r2SCAN predicts that the P42/mnm phase of SnO₂ containing 1.1×10²¹ zirconium atoms per cm³ in place of 4.17% of its tin atoms (neutral dopants arranged periodically, fixed undoped r2SCAN cell, without spin-orbit interaction) (remark: not checked against measurements) has a shift of the valence band edge on doping (aligned at the host's cores) of -0.004 eV, a spectral weight kept by the valence band edge of 100 %, a share of the valence band edge on Zr of 0.0 %, a shift of the conduction band edge on doping (aligned at the host's cores) of 0.185 eV, a spectral weight kept by the conduction band edge of 93 % and a share of the conduction band edge on Zr of 0.6 %.

transition-state theory on rev-vdW-DF2//r2SCAN+rVV10 gives the reaction N-H* + Si3H8 → N-SiH2(SiH3)* + SiH4 on a-Si₃N₄ with an areal density of 4.3 per nm² for NH₂ and 4.3 per nm² for NH (1.16 nm² surface unit cell, gas-phase pressure of 10 Pa) (remark: this method missed its lab check on sticking probabilities; its edge-sharing tetrahedra may be unusually reactive; one patch of a glass that a learned potential made; other bonds change too; the saddle may be that of another motion; the slab has a lower form) a log10 of the net rate per site in s⁻¹, ignoring competing reactions (150 °C) of -8.1, a log10 of the net rate per site in s⁻¹, ignoring competing reactions (250 °C) of -6.6, a log10 of the net rate per site in s⁻¹, ignoring competing reactions (350 °C) of -5.6 and a log10 of the net rate per site in s⁻¹, ignoring competing reactions (450 °C) of -4.8.

ωB97M-V//ωB97X-D3(BJ) predicts that the gas-phase dissociation RhCp(thf)⁻ (in loosely held pieces) → Rh(thf) + Cp⁻ (thf: tetrahydrofuran) (remark: not checked against measurements; a ground state's spin is unsure) has a dissociation energy at 0 K of 1.63 eV.

HSE06 on r2SCAN geometries predicts that a Zn atom (bonded to 4 O; 2.88 Å from the defect) at an O vacancy holding two H (charge 0; as two H on metals; the missing O was bonded to 1 In, 1 Ga and 2 Zn; nearest metals Zn at 2.0 Å, Zn at 2.0 Å, Ga at 2.5 Å, In at 2.8 Å and Zn at 3.1 Å) in amorphous 2:1:2 indium-gallium-zinc oxide (remark: such values missed their lab check; a learned potential made the glass; includes a lasting rearrangement of the glass) has a quadrupole coupling C_Q of ⁶⁷Zn of 8.5 MHz.

r2SCAN+SOC predicts that BaNi2Al9 [P6/mmm] (r2SCAN structure) has a ballistic conductance per area (across the (0001) plane) of 0.430 ×10¹⁵ S/m², a ballistic conductance per area (across the (10-10) plane) of 0.377 ×10¹⁵ S/m², a ballistic conductance per area (across the (11-20) plane) of 0.377 ×10¹⁵ S/m² and a ballistic conductance per area (across the (10-11) plane) of 0.423 ×10¹⁵ S/m².

HSE06 predicts that substitutional Ni on the W site in freestanding 2H-WSe₂ monolayer (remark: such values missed their lab check) has a transition level above valence band (+1/0) of 0.21 eV, a transition level below conduction band (+1/0) of 1.86 eV, a transition level relative to the vacuum level (+1/0) of -5.26 eV, a transition level above valence band (0/-1) of 1.18 eV, a transition level below conduction band (0/-1) of 0.90 eV and a transition level relative to the vacuum level (0/-1) of -4.30 eV.

PBEsol gives Cu substitution for Mo at the (112)[11̄0] symmetric tilt GB in C11b-type MoSi₂ (1 solute atom per 0.82 nm²) (remark: not checked against measurements) a Rice-Wang change in the work of separation per solute atom (negative if embrittling) (solute at its most stable site on either fracture surface) of -2.12 eV.

r2SCAN predicts that InP [F-43m] (under a constant hydrostatic pressure of 8 GPa, in tension along [111], other stresses relaxed, stress and strain counted from the hydrostatic state) has a distance between the In-P neighbours that the load stretches most (at 12.5% tensile strain) of 2.626 Å, a distance between the In-P neighbours that the load stretches most (at 15% tensile strain) of 2.674 Å, a distance between the In-P neighbours that the load stretches most (at 17.5% tensile strain) of 2.731 Å, a distance between the In-P neighbours that the load stretches most (at 20% tensile strain) of 2.787 Å, a distance between the In-P neighbours that the load stretches most (at 22.5% tensile strain) of 2.860 Å and a distance between the In-P neighbours that the load stretches most (at 23.8% tensile strain) of 2.905 Å.